First-principles data

| Compound | Space group | Case | Functional | Remark | Result |
|---|---|---|---|---|---|
| Mo(PF₃)₄_ads on molybdenum (110) | - | - | rev-vdW-DF2 | this method missed its lab check | reaction energy to form it from solid molybdenum and gaseous HF, PH₃ and H₂ -9.65 eV |
| alpha-aluminium oxide | R-3c | F dopant on an O site paired with an Al-site vacancy, charge 0, spin 1, about C1 symmetry, nucleus: F with 3 Al at 1.85 to 2.06 Å, part of the defect, 3.1 Å from the atom with the most spin | hybrid DFT (HSE06) | in a test radical the isotropic part was over 25% off the all-electron value | smallest-magnitude ¹⁹F HFC tensor principal component -2.28 MHz; middle-magnitude ¹⁹F HFC tensor principal component -4.21 MHz; principal value of A(¹⁹F) with the largest magnitude 5.99 MHz; core-polarization contribution to the isotropic ¹⁹F hyperfine constant -1.33 MHz |